We ran r²SCAN on orthorhombic SrCuIn2 in No. 63 and found that its NN Cu–In separation is 2.70 Å and its NN Sr–Cu separation is 3.24 Å.
When cubic NaRa2PuO6 in No. 225 is calculated with r²SCAN, the CBM effective mass is 30.00 m_0.